With BEEF-vdW on rev-vdW-DF2 geometries, we obtain for an ordered monolayer of the thiol C18H38S (R-SH → RS* + H*, R = octadecyl, H* on a surface anion) on uncoated hexagonal La2O3 (0001) (areal density 3.74 nm⁻², 2-molecule supercell) (remark: this kind of calculation missed its lab check; such changes were mostly too negative; includes a rearrangement of the surface) a change in work function on coating (the step in the vacuum level, with no band bending) of -0.36 eV.
Calculations on Te_{Se} in α-GeSe with DD-RSH-CAM yield an only stable charge of 0.00 e.
With PBEsol with a finer k-mesh on r2SCAN+rVV10 geometries, we obtain for a wurtzite-phase Al0.67Sc0.33N (0001) layer between two grounded Ti-terminated TiN (111) contacts (8 cation planes thick, ordered alloy with zigzag chains of the rarer cation, rock-salt TiN strained to fit the film, abrupt single-domain model, with 1 N removed and 1 O added for each outermost cation at its top interface, polarized toward the top interface) (remark: not checked against measurements; the electrode is strained by up to 5.6%; includes any change in the interface's reconstruction) an energy change from the stoichiometric interface (relative to N2 and O2 at 0 K, uncorrected) of -2.43 eV per N replaced.
Calculations on an ordered monolayer of the aminosilane C15H35NSi (O-H* + R-SiMe2(NMe2) → O-SiMe2R* + HNMe2, R = undecyl) on 4H-polytype SiC(0001) with every topmost Si atom bearing one OH with optB88-vdW on rev-vdW-DF2 geometries (remark: not checked against measurements; on the hexagonally stacked one of this polytype's two terraces; a small difference, which magnifies errors) yield a reaction energy per added molecule (on going from 2.04 to 2.44 per nm², negative if favourable) of -0.5 eV.
With r2SCAN-D4//ωB97X-D3(BJ), we obtain for the product complex of the gas-phase ligand exchange SnHCl3 + AlH3 → SnH2Cl2 + AlH2Cl (singlet) (remark: not checked against measurements) an enthalpy at 298 K relative to the separated reactants of -149.5 kJ/mol.
Calculations on a single Si atom adsorbed on clean WC(0001) with W as the outermost layer with rev-vdW-DF2 (remark: not checked against measurements) yield an adsorption energy from the free atom (negative if bound) of -5.024 eV.
With DD-PBE0 on HSE06 geometries, we obtain for the Li_{Ga}–S_{O} pair in beta-Ga2O3 (C2/m) (charge state +1, S = 1/2, at the Ga site coordinated by 4 O (mean bond length 1.84 Å) and the O site coordinated by 3 Ga (mean bond length 1.91 Å), approximately C1 symmetry) (remark: this charge is never the stable one) a net spin on all the Ga atoms of 0.02 electrons, a net spin on all the Li atoms of 0.00 electrons, a net spin on all the O atoms of 0.32 electrons and a net spin on all the S atoms of 0.67 electrons.
Calculations on an O atom (bonded to 4 In; 3.10 Å from the defect) at an O vacancy holding one H (charge -1; as H on metal; the missing O was bonded to 4 In; nearest metals In at 1.9 Å, In at 1.9 Å, In at 2.2 Å, In at 2.7 Å and In at 3.9 Å) in amorphous In-Ga-Zn-O (In:Ga:Zn = 4:1:1) with r2SCAN (remark: such values missed their lab check; a learned potential made the glass; it may ionize in a larger cell; metals trap two of the electrons, and in HSE06 such forms are almost never as stable as charge +1) yield a quadrupole coupling C_Q of ¹⁷O of -3.36 MHz and a field-gradient asymmetry η of 0.52.
Calculations on the In_{Hf}–Lu_{Hf} pair in monoclinic HfO2 (charge -1, spin 1/2, about C1 symmetry, nucleus: O with 2 Hf at 2.00 to 2.09 Å and 1 Lu at 2.15 Å, 2.83 Å from the atom with the most spin) with HSE06 (remark: this charge is never the stable one) yield a principal ¹⁷O hyperfine value (smallest in size) of -0.48 MHz, a principal ¹⁷O hyperfine value (middle in size) of -0.60 MHz, a principal ¹⁷O hyperfine value (largest in size) of -12.6 MHz and a core-polarization part of the isotropic ¹⁷O hyperfine coupling of 3.20 MHz.
With BEEF-vdW on rev-vdW-DF2 geometries, we obtain for an ordered monolayer of the phosphonic acid C12H27O3P (R-PO(OH)2 → RPO3H* + H*, R = dodecyl, H* on a surface anion) on bare rutile SnO2(110) (remark: this kind of calculation missed its lab check; sensitive to the slab's thickness; at one density or more, not every molecule is bonded to the surface; at one density or more, a proton has passed between the heads, so the equation gives their average form; at one density or more, protons moved, so the layer isn't quite the equation's product) a packing density with the lowest energy per molecule (out of 2.33, 3.11 and 4.66) of 2.33 molecules/nm².
With ωB97X-D3(BJ), we obtain for the gas-phase ligand exchange AlH2F + SiH4 → AlH3 + SiH3F a Al-H distance (new bond in the first product) of 1.59 Å, a Al-H Mayer bond order (new bond in the first product) of 0.95, a Hirshfeld charge on the Al in the first product of 0.49 e, a Si-F distance (new bond in the second product) of 1.61 Å, a Si-F Mayer bond order (new bond in the second product) of 1.06 and a Hirshfeld charge on the Si in the second product of 0.43 e.
Calculations on HCOOH* → HCOO* + H* on Cp-precovered Mo(321) (2.4 Cp/nm²) (surface cell area 1.67 nm²) with harmonic transition-state theory on RPBE//rev-vdW-DF2 (remark: the layer has a lower arrangement that the search missed) yield a log10 of the forward rate constant in s⁻¹ (200 °C) of 10.5, a log10 of the forward rate constant in s⁻¹ (300 °C) of 11.0, a log10 of the forward rate constant in s⁻¹ (400 °C) of 11.3 and a log10 of the backward rate constant in s⁻¹ (300 °C, per site at unit coverages) of -1.6.
Calculations on an O atom (bonded to 2 Ga and 1 Zn; 3.32 Å from the defect) at an O vacancy holding one H (charge +1; as H on metal; the missing O was bonded to 1 In, 2 Ga and 1 Zn; nearest metals Ga at 1.8 Å, Zn at 2.2 Å, In at 2.4 Å, Ga at 3.1 Å and Zn at 3.5 Å) in amorphous In-Ga-Zn-O (In:Ga:Zn = 2:3:1) with LAK on r2SCAN geometries (remark: such values missed their lab check; a learned potential made the glass; includes a lasting rearrangement of the glass) yield a quadrupole coupling C_Q of ¹⁷O of 5.84 MHz.
With RPBE//r2SCAN+rVV10, we obtain for the etch step (*Si)GeCl3 + *Si-Cl → *Si-*Si + GeCl4(g), where the two that stay were already bonded before the step (GeCl4 leaving, with a neighbour's Cl; once the site has reacted with 2 HCl) on Cl-covered Si0.5Ge0.5(100) surface (2×1, 1 Cl on each dimer atom) (Ge site with initial Ge-Cl bond lengths of 2.15, 2.15 and 2.15 Å and Ge-Si of 2.43 Å, cleavage of the 2.43 Å bond, 1.22 nm² surface cell) (remark: r2SCAN+rVV10 missed its lab check on desorption; includes the strain of a crowded layer; may include the relief of strain in an etched pit; one random arrangement of the alloy) a reaction energy (to the separated products) of -0.16 eV.
Calculations on the thermal decomposition of gaseous W(CO)6 to solid tungsten and 6 CO(g) with CCSD(T) with measured sublimation enthalpies yield a reaction enthalpy at 298 K of 2.73 eV.
With r2SCAN+rVV10, we obtain for the reaction Ga* + 3 F* + Htfac(g) → Ga vacancy + GaF2(tfac)(g) + HF(g) (tfac = trifluoroacetylacetonate) at a top Ga atom (originally bonded to 5 F) on fivefold site of GaF3(01-12) (2.01 nm² surface cell) (remark: this method missed its lab check on which materials etch) an overall reaction energy per atom removed of 3.82 eV.